Computed values

formula & space group & case & method & remark & result \\
\hline
BaMg$_{5}$As$_{4}$ & P$\bar{3}$m1, trigonal & Li$_\text{Mg}$ defect, 1b site (0, 0, 0.5), under growth conditions most favorable to the defect & r2SCAN with HSE06 band edges & - & formation energy in the 0 charge state with the Fermi level at the valence band maximum 0.75 eV; formation energy in the -1 charge state with the Fermi level at the valence band maximum 0.76 eV \\
P-phase Cu$_{2}$MoS$_{4}$ & - & Cu$_\text{i}$ defect, at the defect's most favorable μ limit & r2SCAN+rVV10 with HSE06 band edges & - & formation energy in the +1 charge state with the Fermi level at the valence band maximum -0.33 eV; formation energy in the 0 charge state with the Fermi level at the valence band maximum 0.31 eV; formation energy in the -1 charge state with the Fermi level at the valence band maximum 2.43 eV \\
PtO2 & P63mc & interstitial Li, in equilibrium with the phases into which the crystal would decompose & r2SCAN+rVV10 with HSE06 band edges & further charges may be stable & formation energy in the +1 charge state with the Fermi level at the valence band maximum -0.46 eV; formation energy in the 0 charge state with the Fermi level at the valence band maximum 2.14 eV \\
SrCu2O2 & I41/amd & Tm on Sr's site, in the growth that favours it most & r2SCAN with HSE06 band edges & - & formation energy in the +1 charge state with the Fermi level at the valence band maximum 0.11 eV; formation energy in the -1 charge state with the Fermi level at the valence band maximum 6.20 eV \\
Ge$_{2}$SiS$_{4}$ & P2$_{1}$/c, monoclinic & V$_\text{Si}$ defect, at the defect's most favorable μ limit & r2SCAN+rVV10 with HSE06 band edges & further charges may be stable & formation energy in the +2 charge state with the Fermi level at the valence band maximum 0.89 eV; formation energy in the +1 charge state with the Fermi level at the valence band maximum 1.63 eV; formation energy in the 0 charge state with the Fermi level at the valence band maximum 2.36 eV; formation energy in the -1 charge state with the Fermi level at the valence band maximum 3.51 eV; formation energy in the -2 charge state with the Fermi level at the valence band maximum 4.56 eV; formation energy in the -4 charge state with the Fermi level at the valence band maximum 8.03 eV \\
CuMg$_{2}$InS$_{4}$ & I$\bar{4}$2m, tetragonal & F$_\text{S}$ defect, at the defect's most favorable μ limit & r2SCAN with HSE06 band edges & - & formation energy in the +1 charge state with the Fermi level at the valence band maximum 0.25 eV; formation energy in the 0 charge state with the Fermi level at the valence band maximum 1.73 eV; formation energy in the -1 charge state with the Fermi level at the valence band maximum 3.52 eV \\
Cd$_{2}$P$_{6}$O$_{17}$ & P2$_{1}$/c, monoclinic & S$_\text{O}$ defect, 4e site at (0.45, 0.64, 0.58), most favorable growth conditions for the defect & r2SCAN with HSE06 band edges & By its imaginary polar vibration the perfect crystal would distort at 0 K, and these numbers are for the undistorted form & formation energy in the +2 charge state with the Fermi level at the valence band maximum -2.32 eV; formation energy in the +1 charge state with the Fermi level at the valence band maximum -1.09 eV; formation energy in the 0 charge state with the Fermi level at the valence band maximum 0.21 eV \\
CaGa2Se4 & I422 & Li on Ca's site, in the growth that favours it most & r2SCAN+rVV10 with HSE06 band edges & further charges may be stable & formation energy in the +1 charge state with the Fermi level at the valence band maximum 1.56 eV; formation energy in the 0 charge state with the Fermi level at the valence band maximum 1.06 eV; formation energy in the -1 charge state with the Fermi level at the valence band maximum 1.41 eV \\
C$_{6}$H$_{4}$CsNO$_{3}$ & P2$_{1}$/c, monoclinic & V$_\text{N}$ defect, μ$_{i}$ fixed by the host's decomposition phases & r2SCAN+rVV10 with HSE06 band edges & - & formation energy in the +1 charge state with the Fermi level at the valence band maximum 0.91 eV; formation energy in the 0 charge state with the Fermi level at the valence band maximum 2.07 eV; formation energy in the -1 charge state with the Fermi level at the valence band maximum 4.84 eV \\
chalcopyrite ZnGeAs2 & I-42d & Li on Zn's site, in the growth that favours it most & r2SCAN with HSE06 band edges & - & formation energy in the 0 charge state with the Fermi level at the valence band maximum 0.74 eV; formation energy in the -1 charge state with the Fermi level at the valence band maximum 0.75 eV \\
Ba2LaNbO6 & C2/m & Zr on La's site, in the growth that favours it most & r2SCAN with HSE06 band edges & further charges may be stable & formation energy in the +2 charge state with the Fermi level at the valence band maximum -4.76 eV; formation energy in the +1 charge state with the Fermi level at the valence band maximum -3.73 eV \\
orthorhombic LaScO$_{3}$ & Pnma, orthorhombic & Zr$_\text{La}$ defect, at the defect's most favorable μ limit & r2SCAN with HSE06 band edges & - & formation energy in the +1 charge state with the Fermi level at the valence band maximum -3.07 eV; formation energy in the 0 charge state with the Fermi level at the valence band maximum 1.93 eV; formation energy in the -1 charge state with the Fermi level at the valence band maximum 7.33 eV \\